First-principles data

Formula; Symmetry; Case; Method; Result
Tb3GaS2; C2/m; (10-1) surface; r²SCAN; E_surf 0.79 J/m2
hexagonal CuSnY; P6_3mc; -; r²SCAN; "density ρ 6.98 g/cm^3; decomposition energy ΔE_d (compound minus competing phases) 7 meV/atom; cohesion energy 4.42 eV atom⁻¹; total DOS at the Fermi energy 0.12 per eV per atom"
tetragonal CdPPt5(001) surface; P4/mmm; -; r²SCAN; "O adsorption energy (r2SCAN) 0.137 eV; ΔE_ads(OOH) at the r²SCAN level 3.03 eV; atomic oxygen adsorption energy minus OOH adsorption energy from the r²SCAN meta-GGA -2.90 eV"
orthorhombic CSnZr3; Cmcm; -; r2SCAN+rVV10; B_0 137 GPa